## CCHCHCC/Rh(100)
rev-vdW-DF2 results
remark: this method missed its lab check
ΔE_form (ref. CH4(g) and H2(g)): 5.21 eV

## Ir(hfac) adsorbed on Ir(100), hfac: hexafluoroacetylacetonate
r²SCAN+rVV10//rev-vdW-DF2 results
remark: the same calculation in rev-vdW-DF2 missed its lab check
reaction energy of formation from solid iridium and the gases H2O, CH4, HF and H2: 9.04 eV

## AlHI on the θ-CuAl2(101) surface terminated by Al and Cu
RPBE//rev-vdW-DF2 results
remark: the same calculation in rev-vdW-DF2 missed its lab check
formation energy with respect to solid Al and gas-phase HI: -1.22 eV